DFT results

formula & space group & functional & result \\
\hline
rhombohedral Gd12CuIn3O24 & R-3 & r2SCAN meta-GGA & volume per atom 15 Å³/atom \\
rhombohedral ZnAlAsS & R3m & r²SCANh & net magnetization 0.0 Bohr magnetons per atom \\
(10-12)-oriented hexagonal TaVN2 surface & P-6m2 & r2SCAN meta-GGA & specific surface energy 3.1 J/m2 \\
cubic Ba2ScReO6 & Fm-3m & r2SCAN meta-GGA & volume per atom 14 Å³/atom \\
rhombohedral Pt2Nb14N13 & R-3m & r2SCAN meta-GGA & enthalpy of formation -1.2 eV atom⁻¹ \\
(331)-oriented cubic Hf2ReZn surface & Fm-3m & DFT (PBEsol) & vacuum work function 4.0 eV \\
(11-21)-oriented hexagonal LaIr3B2 surface & P6/mmm & r²SCAN+rVV10 & vacuum work function 4.0 eV \\
tetragonal Ta3WSi4As4 & P4mm & DFT-LDA & bulk modulus B 186 GPa \\